First-principles data

Li$_{2}$Cu$_{2}$TiS$_{4}$ [I$\bar{4}$2m, no. 121], neutral copper-site vacancy, 36-atom host supercell by HSE06 (remark: doubtful) => total spin magnetic moment of the cell 0.500 μB, max. atomic spin moment m$_{s}$ 0.050 μB
ordered InTe$_{0.5}$S$_{0.5}$ [Pmn2$_{1}$, no. 31] by PBEsol => lattice parameter along the a axis 4.194 Å, length of lattice vector b 4.688 Å, lattice parameter c 11.13 Å, theoretical density 5.906 g/cm^3, mean nearest-neighbour distance 2.628 Å, smallest interatomic separation 2.540 Å
chalcopyrite AgGaS$_{2}$ [I$\bar{4}$2d, no. 122], tungsten substitutional on gallium, 1 of 10 replaced by LDA => total spin magnetic moment of the cell 1 μB, max. atomic spin moment m$_{s}$ 0.618 μB
NaAgC$_{2}$ [P4/mmm, no. 123], (110) facet, film thickness 13.1 Å by TASK => calculated E$_{g}$^dir 2.972 eV
Sc$_{4}$Pt$_{2}$CuZn [R$\bar{3}$m, no. 166], (11$\bar{2}$0) facet, film thickness 11.5 Å by PBEsol => specific surface energy 1.38 J m⁻²
In5Sn [R32], (10-10) surface, 4.9 Å film by PBEsol (remark: doubtful) => DOS near E$_{F}$ (about ±0.2 eV) 0.423 states/eV per atom
WAl$_{5}$ [P6$_{3}$22, no. 182], mercury substitutional on aluminum (site 1 of 3), 1 of 30 replaced by PBEsol => DOS near E$_{F}$ (about ±0.4 eV) 0.219 states/eV per atom
Cu$_{2}$MoSe$_{4}$ [P$\bar{4}$2m, no. 111] by r2SCAN => calculated band gap 0.83 eV
Pb$_{3}$S$_{2}$Se [Immm, no. 71], (100) facet, film thickness 10.5 Å by HSEsol+SOC => E$_{vac}$ − E$_{CBM}$ 4.73 eV
MnCo$_{2}$Sn [P4/mmm, no. 123], neutral tin-site vacancy, 32-atom host supercell by r2SCAN => average outward relaxation of the first-neighbor shell around the defect -0.098 Å, max. displacement of host atoms 0.206 Å
Ag$_{2}$SnSSe$_{2}$ [Cm, no. 8], cadmium substitutional on silver, 1 of 12 replaced by r2SCAN+SOC (remark: doubtful: it includes the strain energy of another functional's geometry) => energy of substitution -0.50 eV
Hf$_{4}$PtSe$_{6}$Te$_{4}$ [P3m1, no. 156] by BEEF-vdW (remark: doubtful: it includes the strain energy of another functional's geometry) => E$_{f}$ -0.95 eV per atom
Zr$_{2}$Pt$_{3}$NiSi$_{4}$ [P$\bar{4}$m2, no. 115], neutral silicon-site vacancy (site 2 of 3), 40-site supercell, all Δμ = 0 relative to the elemental phases by WC (remark: doubtful: it includes the strain energy of another functional's geometry) => formation energy E$_{f}$ 2.05 eV
Ir$_{2}$Pt [I4/mmm, no. 139], (100) facet, film thickness 9.6 Å by PBEsol => calculated band gap 0.00 eV
AuSn$_{4}$Sb$_{3}$ [Pmn2$_{1}$, no. 31], (010) facet, film thickness 8.0 Å by r2SCAN+SOC => calculated band gap 0.34 eV
MgAl$_{2}$Se$_{4}$ [R$\bar{3}$m, no. 166], 2D slab, 1 ML by HLE17 => m$_{h}$* (harmonic average over directions) 0.745 m_e